First-principles data

tetragonal Al5TaTi4 [P4/mmm], under biaxial strain of +1.6% in the (001) plane | MACE-MPA-0 (machine-learned potential) | volume per atom: 16.5 Å³/atom
orthorhombic Sn6NiCo5 [Cmmm] | PET-OMat-S (machine-learned potential) | volume per atom: 15.7 Å³/atom
wurtzite lithium bromide, 4.5 GPa | LDA | εs: 4.2 [measured: LiBr (Fm-3m) at ambient pressure: static permittivity 13.2 (table mostly at 300 K)]
hexagonal SnTa4C2S [P-6m2] | MS2 (remark: doubtful: it includes the strain energy of another functional's geometry) | ΔEf: -0.55 eV atom⁻¹
rhombohedral Ni2AgIO6 [R3], under biaxial strain of -2% in the (0001) plane | r2SCAN (remark: not the ground state) | magnetic moment: 0.40 Bohr magnetons per atom
rhombohedral MnCd3Te4 [R3m] | PBEsol | ΔEf: -0.25 eV atom⁻¹
Y3Tl [Pm-3m] | HSE06 | near-Fermi-level density of states (DOS, window half-width ≈ 0.2 eV): 1.333 states/eV per atom | ⟨vF⟩: 2.616 10⁵ m/s | GH: 21.74 GPa | aggregate Young's modulus Y (VRH): 56.48 GPa | second-order elastic constant C11: 72.65 GPa | second-order elastic constant C12: 33.96 GPa
monoclinic AlAu [P21/m], uniaxially strained by +1% along [001] | r2SCAN+rVV10 | near-Fermi-level density of states (DOS, window half-width ≈ 0.2 eV): 0.220 states/eV per atom